First-principles data

| Compound | Symmetry | Theory | Result |
|---|---|---|---|
| NpAgNaSe$_{3}$ | Cmcm | r²SCAN+rVV10 | sizes of spin moments (with spin-orbit coupling, Np) 2.93 μB |
| Ra$_{2}$CmMoO$_{6}$ | I4/mmm | r²SCAN+U | sizes of spin moments (with spin-orbit coupling, Cm) 6.10 μB; sizes of spin moments (with spin-orbit coupling, Mo) 0.52 μB |
| TiNpAcO$_{6}$ | P312 | r²SCAN+U | sizes of spin moments (with spin-orbit coupling, Np) 1.69 μB; net spin moment (with spin-orbit coupling) 1.89 μB per formula unit |
| Rb2AcUTe4 | P2/m | r²SCAN+rVV10 | sizes of spin moments (with spin-orbit coupling, U) 2.69 μB; net spin moment (with spin-orbit coupling) 2.89 μB per formula unit |
| PuTh$_{2}$Cs$_{3}$Se$_{6}$ | C2/m | r²SCAN+rVV10 | sizes of spin moments (with spin-orbit coupling, Pu) 5.04 μB; net spin moment (with spin-orbit coupling) 6.39 μB per formula unit |
| HfRh2Au | P4/mmm | r2SCAN | sizes of spin moments (with spin-orbit coupling, Rh) 0.21 μB; net spin moment (with spin-orbit coupling) 0.39 μB per formula unit |
| TaMn2Ni9 | P4/mmm | r2SCAN | sizes of spin moments (with spin-orbit coupling, Mn) 3.66 μB; net spin moment (with spin-orbit coupling) 11.12 μB per formula unit |
| HgNaF$_{4}$ | C2/m | r2SCAN | sizes of spin moments (with spin-orbit coupling, Hg) 0.32 μB; sizes of spin moments (with spin-orbit coupling, F) 0.16 μB |